DFT results

formula & symmetry & case & functional & result \\
\hline
Bi1 Ca1 La1 O6 Sr1 & Pc & - & Boltzmann equation in r²SCAN & relative coherence contribution to the lattice thermal conductivity at room temperature (BTE, r2SCAN) 15.32 %; r2SCAN anisotropy ratio (max/min) of the lattice thermal conductivity κ_L at room temperature 1.03; lowest directional κ_L at room temperature (r2SCAN) 2.39 W/m·K; mean fractional phonon linewidth ⟨Γ/ω⟩ at room temperature from r²SCAN 3.5 %; Tr(κ_L)/3 at room temperature from DFT (r2SCAN) and the Boltzmann transport equation 2.43 W/m·K \\
Hg1 P1 Pt5 & P4/mmm & (001) face & r2SCAN & surface energy 1.33 J/m^2 \\
Ta2AsO6F & Imma & - & G0W0 with spin-orbit coupling & theoretical E_gap 2.99 eV \\
Fe7 Ge1 & I4/mmm & (116) face & r2SCAN & E_vac − E_F 4.53 eV \\